Simulation summary

* YAlSi2 (P-3m1), neutral Y vacancy, 32-atom cell: MS-B86bl (remark: doubtful) electronic density of states near the Fermi level (within about 0.4 eV) 0.234 states/eV per atom